Simulation summary

formula & case & theory & remark & base-10 logarithm of the forward reaction rate constant (s⁻¹) from the adsorbed complex at 300 °C & base-10 logarithm of the forward reaction rate constant (s⁻¹) from the adsorbed complex at 400 °C \\
\hline
β-Si3N4(0001) with 6.0 NH2 and 6.0 NH per nm² & reaction N-H* + SiBr4 → N-SiBr3* + HBr (first ligand exchange), 1.50 nm² cell & transition-state theory on HSE06-D3(BJ)//r2SCAN+rVV10 with a ωB97M-V cluster correction & r2SCAN+rVV10 missed its lab check on barriers & 9.0 & 9.4 \\